DFT results

A neutral Ca vacancy in SrCaBi6 (P4/mmm) (32-atom cell) was studied in MS1 (remark: doubtful), where its electronic density of states near the Fermi level (within about 0.4 eV) equals 0.512 states/eV per atom.
A neutral Ti vacancy (V_{Ti}) (site 1 of 4) in intermetallic Ti₉NbZn₂ (P4/mmm) (24-atom simulation cell) was studied in DFT (PBEsol) (remark: doubtful: the average over energy may be far from the value at the Fermi level itself, and can even change the other way), where its electronic density of states near the Fermi level (within about 0.4 eV) equals 1.264 states/eV per atom.
A neutral Sc vacancy (V_{Sc}) (next to 4 Hf, 4 Mg and 4 Sc) in intermetallic Mg₃Sc₄Hf (P4/mmm) (32-atom cell, μi = μi(pure element)) was studied in PET-OMAD-S (machine-learned potential), where its E_f equals 1.84 eV.
A Ba-on-Cs substitution (Ba_{Cs}) in CsCeCdSe₃ (cesium cerium cadmium selenide) (Cmcm) (1/6 substitution) was studied in DFT (PBEsol), where its substitutional energy equals -0.16 eV.
intermetallic Ca₃Co₄Ga₂(010) surface (C2/m) (film 6.1 angstroms in thickness) was studied in HSE06 hybrid DFT (remark: doubtful), where its electron work function equals 3.16 eV.
A neutral vanadium vacancy (Vac_{V}) (site 2 of 3) in ZrV₃Mo₂N₆ (zirconium vanadium molybdenum nitride) (P3m1) (48-atom cell, μi = μi(pure element)) was studied in DFT (PBEsol), where its E_f equals 3.53 eV.
An Al-on-Sn substitution (Al_{Sn}) (site 2 of 2) in SrCa₃Sn₄O₁₂ (strontium calcium tin oxide) (Pm) (1/8 substitution) was studied in PET-OMat-S (machine-learned potential), where its substitutional energy equals -1.63 eV.
Within HSE06 hybrid DFT, Sc₂V₂O₇ (scandium vanadium oxide) (C2/m) (remark: doubtful: the cells may differ in a second way, such as a distortion that only some of them made, so their differences needn't come from the stated change) is found to have a calculated energy band gap of 1.29 eV.